Computed values

With PET-OMAD-S (machine-learned potential), we obtain for Ta5WN6 (space group P-6) a bulk modulus of 308 GPa.

Calculations on intermetallic Mn₄GaAl (space group #65) (-1.2% biaxial strain parallel to (001)) with r2SCAN (remark: without LO-TO splitting) yield a highest Γ-point phonon frequency of 383 1/cm.